Sr₂InVO₆ (space group #225) by TPSS → theoretical lowest direct bandgap 1.849 eV
titanium disulfide, two-dimensional (2D) nanosheet by HSEsol → theoretical lowest direct bandgap 1.087 eV
TiSiO4 (space group I-4) by GGA-PBE → theoretical lowest direct bandgap 4.213 eV
ordered Cd₀.₁₂₅Zn₀.₈₇₅Te (space group #160), +2% biaxial strain in the (0001) plane, other dimensions held by GGA-PBE → theoretical lowest direct bandgap 0.721 eV